We ran r2SCAN meta-GGA on monoclinic Sn<sub>2</sub>PdSr<sub>2</sub>O<sub>8</sub> (C2/m, monoclinic) (evaluated at temperature T = 600 K) and found that its median mean free path of heat-carrying phonons is 36 nm, its median group velocity of heat-carrying phonons is 2.9 km s⁻¹ and its median phonon scattering time for heat-carrying modes is 11 ps. When orthorhombic TaGaMg<sub>2</sub>N<sub>4</sub> (Pmn2<sub>1</sub>, orthorhombic) (evaluated at temperature T = 300 K) is calculated with r2SCAN meta-GGA, the median mean free path of heat-carrying phonons is 280 nm, the median group velocity of heat-carrying phonons is 3.3 km s⁻¹ and the median phonon scattering time for heat-carrying modes is 75 ps.